DFT results

At the r2SCAN+rVV10 level, the reaction O-H* + InCp → O-In* + CpH (InCp = (cyclopentadienyl)indium) on amorphous Al2O3 with 7.2 OH per nm² (1.11 nm² cell) (remark: one patch of a glass that a learned potential made; the slab has a lower form) shows a length of the new In-O bond in the product of 2.27 Å.
According to r2SCAN+rVV10, the reaction O-H* + InMe3 → O-InMe2* + CH4 (first ligand exchange) on amorphous SiO2 with 4.1 OH per nm² (1.45 nm² cell) (remark: one patch of a glass that a learned potential made) has a length of the new In-O bond in the product of 2.24 Å.